Calculated properties

1. intermetallic Pd$_{13}$Tl$_9$ [P$\bar{3}$m1], neutral vacancy on the Pd sublattice (site 1 of 4), 44-atom cell, Tl-rich growth conditions: HSE06 (remark: doubtful: it includes the strain energy of another functional's geometry) defect formation energy 0.62 eV
2. zirconium titanium nitride (ZrTi$_2$N$_3$) [P$\bar{3}$m1], neutral vacancy on the Zr sublattice, supercell size: 48 atoms: r2SCAN density of states within about 0.4 eV of the Fermi level 0.361 states/eV per atom